Simulation summary

1. single gas-phase pair of neutral Mo and Sb atoms, lowest-energy state found, zero impact parameter, as a function of c.m. collision energy: scalar-relativistic ωB97M-V (remark: not checked against measurements) minimum interatomic separation R_min in a collision at 1 eV 2.042 Å, minimum interatomic separation R_min in a collision at 3 eV 1.941 Å, minimum interatomic separation R_min in a collision at 10 eV 1.758 Å, minimum interatomic separation R_min in a collision at 30 eV 1.527 Å, minimum interatomic separation R_min in a collision at 100 eV 1.224 Å, minimum interatomic separation R_min in a collision at 300 eV 0.954 Å
2. HfMo2 in Fd-3m: DFT-r2SCAN (remark: not checked against measurements) electron-phonon coupling strength λ 0.277, transport e-ph coupling strength λtr 0.285, logarithmically averaged phonon energy ħω_log 18.5 meV